First-principles data

According to r2SCAN, tetragonal Ti3Co4Cu in P4/mmm, #123 has a shear modulus of 91 GPa and a modulus of elasticity of 231 GPa.

According to r2SCAN, Fe6Ga2B in P4/mmm has a shear modulus of 43 GPa and a modulus of elasticity of 118 GPa.

At the r2SCAN level, cubic SrPd6P2 in Pa-3, #205 shows a shear modulus of 38 GPa and a modulus of elasticity of 104 GPa.

According to r2SCAN, Zn3Mo2O9 in P21/m has a shear modulus of 28 GPa and a modulus of elasticity of 71 GPa.

At the r2SCAN+rVV10 level, AgZn2AlS4 in I-42m shows a shear modulus of 27 GPa and a modulus of elasticity of 74 GPa.

At the r2SCAN+rVV10 level, trigonal TaVC in P3m1, #156 shows a shear modulus of 127 GPa and a modulus of elasticity of 327 GPa.

According to r2SCAN+U, Mg11Mn2O13 in Immm has a shear modulus of 120 GPa and a modulus of elasticity of 290 GPa.

At the r2SCAN level, MnVS3 in P-1 shows a shear modulus of 36 GPa and a modulus of elasticity of 90 GPa.

According to r2SCAN, CuNi3O6 in P-1 has a shear modulus of 48 GPa and a modulus of elasticity of 125 GPa.

At the r2SCAN level, tetragonal CaSnF4 in P4/mmm, #123 shows a shear modulus of 31 GPa and a modulus of elasticity of 83 GPa.

According to r2SCAN, orthorhombic CoNiSi in Pnma, #62 has a shear modulus of 95 GPa and a modulus of elasticity of 247 GPa.

According to r2SCAN, tetragonal Ba5Mg4Ag4 in I4/m, #87 has a shear modulus of 10 GPa and a modulus of elasticity of 26 GPa.